First-principles data

Within r2SCAN ΔSCF, an O atom (of a hydroxyl; neighbours Ga at 1.93 Å (which has 3 O), In at 2.27 Å (6 O), Zn at 2.28 Å (5 O); H at 1.004 Å; 1.0 Å from the defect) at interstitial H (charge -1; as a hydroxyl; nearest metals Zn at 2.5 Å, In at 2.6 Å, In at 2.6 Å, Ga at 2.6 Å and In at 2.9 Å) in amorphous indium gallium zinc oxide with an atomic ratio of In:Ga:Zn = 3:1:1 (remark: a learned potential made the glass; metals trap two of the electrons, and in HSE06 such forms are almost never as stable as charge +1; includes a lasting rearrangement of the glass; without the cell's charged background, about 0.2 eV higher per unit of positive charge) is found to have a core-electron binding energy shift ΔCEBE of O 1s from the O mean in the defect-free film of 0.82 eV. Within r2SCAN ΔSCF, an O atom (neighbours Zn at 1.95 Å (which has 4 O), Zn at 1.97 Å (4 O), Zn at 1.99 Å (4 O), Zn at 2.01 Å (4 O); 2.16 Å from the defect) at an O vacancy (charge +2; the missing O was bonded to 4 Zn; nearest metals Zn at 2.1 Å, Zn at 2.4 Å, Zn at 2.5 Å, Zn at 2.5 Å and Zn at 3.0 Å) in amorphous gallium zinc oxide with an atomic Ga:Zn ratio of 1:5 (remark: not checked against measurements; a learned potential made the glass; without the cell's charged background, about 0.2 eV higher per unit of positive charge) is found to have a core-electron binding energy shift ΔCEBE of O 1s from the O mean in the defect-free film of 0.34 eV.